Calculated properties

| Formula | Space group | Case | Method | Magnetic moment [μB/atom] |
|---|---|---|---|---|
| MnCl₂ (manganese(II) chloride) | R-3m | keeping the NiCl₂ lattice | LDA (VWN) | 1.7 |